Simulation summary

When the copper zinc tantalum oxide Cu3Zn2TaO6 (space group C2/m, #12) is calculated with r²SCAN, the calculated VBM–CBM gap is 1.77 eV.
When the magnesium nickel oxide MgNiO3 (space group R-3, #148) is calculated with HSE, the calculated VBM–CBM gap is 3.11 eV.
When the lead thorium oxide PbThO4 (space group P2_1, #4) is calculated with HSE06+D3, the calculated VBM–CBM gap is 2.54 eV.
When Li9Na2RbSi12O30 (space group C2/m, #12) is calculated with HSE, the calculated VBM–CBM gap is 6.03 eV.
We ran HSE on Al2Zn2LiAsS4 (space group C2, #5) and found that its calculated VBM–CBM gap is 3.60 eV.
We ran HSE on the magnesium zinc tin nitride Mg47Zn6SnN36 (space group Cm, #8) and found that its calculated VBM–CBM gap is 1.05 eV.
When CdTe (zincblende, F-43m) is measured, the band gap is 1.56 eV (300 K). We ran HSE on the cadmium telluride CdTe (space group P4_2/mnm, #136) and found that its calculated VBM–CBM gap is 1.69 eV.
When TaO5As (space group P4_12_12, #92) is calculated with HSE, the calculated VBM–CBM gap is 5.10 eV.
We ran DD-r2SCANH with spin-orbit coupling on Al9Mg7Sr2BaCsN16 (space group P1, #1) and found that its calculated VBM–CBM gap is 4.52 eV.
When intermetallic MnRu3Ga4 (space group Im-3m, #229) is calculated with r²SCAN, the calculated VBM–CBM gap is 0.00 eV.
We ran HSE on CeTi7O16 (space group Cm) and found that its calculated VBM–CBM gap is 3.23 eV.
We ran HSE on AgBa3SbO6 (space group R-3c, #167) and found that its calculated VBM–CBM gap is 3.55 eV.